First-principles data

Within r2SCAN+rVV10, free-standing TiO2 in the rutile structure (P42/mnm, (110) slab, thickness = 6 cation layers) (2×1 cell, bare, doped with 1 Ge for Ti per 38 Å² cell, dopants in the middle layers) (remark: not checked against measurements) is found to have a solution energy (taking up rutile GeO2 and giving off rutile TiO2) of 0.317 eV per Ge and a magnitude of the change on doping in the vacuum-level step of 0.02 eV.